Calculated properties

formula & space group & functional & calculated band gap [eV] \\
\hline
K4AgCl5 & I4 & r2SCAN meta-GGA & 3.67 \\
Sc6PtS2 & P-62m & HSEsol & 0.00 \\